DFT results

Task: estimate the RPBE result for a (100) slab of Pd₄Se (space group P4̄2₁c).
Answer: DFT (RPBE) adsorption energy for O* 1.36 eV, RPBE ΔΔE_ads (O − OOH) -2.37 eV and RPBE-calculated adsorption energy E_ads for OOH 3.73 eV

Q: What does RPBE give for a (121) slab of Pd₄In (space group I4/m)?
A: The DFT (RPBE) adsorption energy for O* is 1.73 eV, the RPBE-calculated adsorption energy E_ads for OH is 0.81 eV and the RPBE ΔΔE_ads (O − OH) is 0.91 eV.

Task: estimate the RPBE result for a (001) slab of CeFe₂Ge₂ (space group I4/mmm).
Answer: DFT (RPBE) adsorption energy for O* -1.46 eV

Task: estimate the RPBE result for a (100) slab of Ba₂AuAl (space group P2₁/m).
Answer: DFT (RPBE) adsorption energy for O* -2.28 eV

Task: estimate the RPBE result for the (100) surface of WN (space group Pm-3m).
Answer: DFT (RPBE) adsorption energy for O* -0.54 eV

Q: What does RPBE give for a (100) slab of IrTe₂ (space group Pnma)?
A: The DFT (RPBE) adsorption energy for O* is 1.83 eV, the RPBE-calculated adsorption energy E_ads for OH is 0.70 eV and the RPBE ΔΔE_ads (O − OH) is 1.13 eV.